DD-r²SCAN run on monoclinic HfO2, rhodium in an interstitial position, total magnetization (μB): 1 for q = +4, 0 for q = +3 (remark: an unsure charge correction) finished: mass-weighted structural difference ΔQ = (Σ mi ΔR_i²)^½ between charge states +4 and +3 = 1.81 amu^½ Å, max. atomic displacement, +4/+3 = 0.07 Å